* AlIn₇N₇As in Pm, monoclinic: PBE+D3 E_f -0.01 eV atom⁻¹